r²SCAN gives Mo2Ti6Ge (#148) a shear modulus G of 33 GPa and a Young's modulus E of 93 GPa.

r²SCAN gives AcS2 (Pnma) a mean atomic volume of 25.5 Å³/atom.

r²SCAN gives ScGaO2 (P-1) a formation energy per atom of -2.76 eV/atom.

r2SCAN+U predicts that WZn2O4 (#20) has an energy gain of the lowest magnetic state found (collinear or noncollinear) over the trial's own order of 0.0 meV per magnetic atom, a frozen-geometry noncollinear (NCL) energy gain of 0.0 meV per magnetic atom, a noncollinear stabilization energy relative to the most stable collinear configuration of 0.0 meV per magnetic atom, a stabilisation energy of non-coplanar magnetic order with respect to the lowest-energy planar or collinear order of 0.0 meV per magnetic atom, a net magnetization μ₀M with unconstrained spin directions of 0.00 T and a net magnetisation per magnetic atom with non-collinear spins allowed of 0.00 μ_B.

r²SCAN predicts that Ti2CrFe2Ga (C2/m) has a formation energy per atom of -0.16 eV/atom.

r²SCAN gives Al2Be3C3 (#160) an incompressibility of 195 GPa.

r2SCAN+rVV10 gives Na8LiV4Mn3H24 (Pm-3m) a mean atomic volume of 10.1 Å³/atom.

r²SCAN predicts that Pd4Co2P (#123) has a magnetic moment of 0.00 μB per atom.